First-principles data

Calculations on Ti on Si's site in β-Si3N4 (P63/m) (charge -1, spin 1/2, about Cs symmetry, nucleus: N with 2 Si at 1.67 to 1.68 Å and 1 Ti at 1.93 Å, 1.93 Å from the atom with the most spin, mean of 2 alike) with DFT-HSE06 yield a nitrogen-14 hyperfine interaction tensor eigenvalue closest to zero of -2.81 MHz, an intermediate-magnitude principal value of the ¹⁴N hyperfine tensor of -4.08 MHz, a largest-magnitude principal component of the nitrogen-14 hyperfine interaction of -5.44 MHz and a core-polarization contribution to the ¹⁴N isotropic hyperfine coupling constant of 0.42 MHz.

Calculations on a substitutional oxygen impurity at the nitrogen site in hexagonal boron nitride (at the measured lattice, charge 0, spin 1/2, about Cs symmetry, nucleus: N with 3 B at 1.44 Å, 3.16 Å from the atom with the most spin) with DFT-HSE06 yield a nitrogen-14 hyperfine interaction tensor eigenvalue closest to zero of 9.12 MHz, an intermediate-magnitude principal value of the ¹⁴N hyperfine tensor of 9.12 MHz, a largest-magnitude principal component of the nitrogen-14 hyperfine interaction of 13.8 MHz and a core-polarization contribution to the ¹⁴N isotropic hyperfine coupling constant of -1.17 MHz.